At the PBEsol level, Cu₂ScY (space group #123) shows a DOS within ~0.4 eV of EF of 0.760 states/eV per atom, a Voigt–Reuss–Hill shear modulus of 39.44 GPa, a VRH Young's modulus of 102.7 GPa, an E_mix (ref. YCu and ScCu, both Pm-3m) of 30.53 meV/atom, a polycrystalline Poisson's ratio ν (Hill average) of 0.302 and a polycrystalline longitudinal elastic wave velocity vl of 4.848 km/s.

According to r2SCAN, Pb substituting for In (next to 6 Te) in In2GaTe2Se (space group P3m1) (12.5% Pb) has a DOS within ~0.4 eV of EF of 0.367 states/eV per atom.

At the PBE level, MoWTaN₃ (space group #146) shows a DOS within ~0.4 eV of EF of 0.487 states/eV per atom.

At the LDA level, ordered Zr₀.₇₅Ti₀.₂₅C (space group #221) shows a DOS within ~0.4 eV of EF of 0.167 states/eV per atom.

According to LDA, Sn₃Ge₂Si (space group #156) has a DOS within ~0.4 eV of EF of 0.078 states/eV per atom.

At the r2SCAN level, La5Pb3 (space group P63/mcm) shows a DOS within ~0.4 eV of EF of 0.878 states/eV per atom.

At the PBE level, W₂NbSi₆ (space group #12) shows a DOS within ~0.4 eV of EF of 0.237 states/eV per atom.

At the PBEsol level, YRh2 (space group Fd-3m) (remark: doubtful: the average over energy may be far from the value at the Fermi level itself, and can even change the other way) shows a DOS within ~0.4 eV of EF of 0.701 states/eV per atom.

At the LDA level, a substitutional Pt impurity at the Ni site (9-fold site) in Al₅Ni₂ (space group #194) (1 in 8) shows a DOS within ~0.4 eV of EF of 0.334 states/eV per atom.

At the PBE+D3(BJ) level, a neutral Nb vacancy in NbWSe₂Te₂ (space group #156) (24-atom cell) shows a DOS within ~0.4 eV of EF of 0.295 states/eV per atom.

According to PBE, a neutral Al vacancy in Ag₃Al (space group #221) (32-atom cell) (remark: doubtful) has a DOS within ~0.4 eV of EF of 0.299 states/eV per atom.

According to PBE, a substitutional Cu impurity at the Ni site in CrB-type NiB (25% Cu) has a DOS within ~0.4 eV of EF of 0.389 states/eV per atom.